DFT results

* monoclinic ordered Ga0.25Al0.75As0.5P0.5 (Pm), ε_[010] = -4.5%, uniaxial: r2SCAN energy relative to the unstrained cell 19.17 meV/atom, uniaxial stress, positive in tension -6.442 GPa
* hexagonal Mg2ZnBN3 (P6_3/mmc), -2.25% (0001) biaxial strain: PET-OMat-S (machine-learned potential) energy relative to the unstrained cell 10.06 meV/atom, mean in-plane stress, positive in tension -5.964 GPa
* ZrO2 (P42/nmc), +1.5% shear strain between [001] and [110]: r2SCAN energy relative to the unstrained cell 0.256 meV/atom, shear stress 0.448 GPa
* monoclinic Pd8Sn2Bi (C2/m), ε_[100] = -0.8%, uniaxial: PET-OMAD-S (machine-learned potential) energy relative to the unstrained cell 0.276 meV/atom, uniaxial stress, positive in tension -0.665 GPa